Calculated properties

Crystal; Symmetry; Method; Volume [Å³ per atom]
AgNbZrLi; Pmm2; DFT (PBE); 18.3
CuNa3I4; R-3m; PBE+D3(BJ); 29.6